Within r²SCAN, rocksalt HfN is found to have a density ρ of 13.80 g/cm³, a formation energy ΔEcp relative to the most competing phases of 39 meV atom⁻¹, a cohesive energy of the solid of 7.45 eV atom⁻¹ and a density of states at the Fermi level of 0.30 per eV per atom. Experiment gives it a density of 13.8 g/cm³ and a cohesive energy of 7.57 eV per atom (cubic, atomization energy from thermochemical data at 298 K).
Within Boltzmann equation in PET-MAD, on a structure that the potential relaxed and DFT didn't, Zn2Al2SnAs4Se (space group I-4m2, No. 119) (temperature: 300) is found to have a wave-like tunneling fraction of κL at 300 K from the Boltzmann transport equation with a machine learning potential of 0.64 %, a 4-phonon scattering normalised by total scattering for heat-transporting modes at 300 K (phonon Boltzmann equation, MLFF) of 13.1 %, a κ-weighted median phonon MFP (MLIP, BTE, 300 K) of 147.1 nm, a BTE-calculated a-axis lattice thermal conductivity κL at T = 300 K using a machine learning potential (MLP) of 17.79 W m-1 K-1, a bb component of the lattice thermal conductivity tensor at 300 K (BTE with MLIP force constants) of 17.79 W m-1 K-1 and a MLIP-based BTE lattice thermal conductivity along c at 300 K of 10.42 W m-1 K-1.